With r2SCAN+rVV10, we obtain for the (100) face of NiHfAs2 (space group #129) (slab thickness = 5.7 Å) a γ_surf of 1.58 J/m2.